{"formula": "Ca-doped polar orthorhombic Hf0.25Zr0.75O2 (Pca2₁) with Ca on 3.12% of cation sites and charge-compensating vacancies on 1.56% of O sites", "case": "no applied stress, one SQS realization with cell contents Zr24Hf7CaO63", "xc": "r2SCAN+rVV10", "effective CN of Ca": 5.9, "mean Ca bond length [Å]": 2.300, "effective CN of Zr": 6.6, "mean Zr bond length [Å]": 2.142, "effective CN of Hf": 6.8, "mean Hf bond length [Å]": 2.133}
{"formula": "Ca-doped tetragonal (P42/nmc) HfO2 with Ca on 3.12% of cation sites and compensating vacancies on 1.56% of O sites", "case": "polar-phase (111) in-plane lattice, ε_∥ = 0%, this phase in its lowest-energy epitaxial orientation, single quasirandom Hf31CaO63 supercell", "xc": "r2SCAN+rVV10", "remark": "the tetragonal cell is distorted, and is tetragonal only on average", "effective CN of Ca": 6.5, "mean Ca bond length [Å]": 2.336, "effective CN of Hf": 6.6, "mean Hf bond length [Å]": 2.132, "effective CN of O": 3.4, "mean O bond length [Å]": 2.136}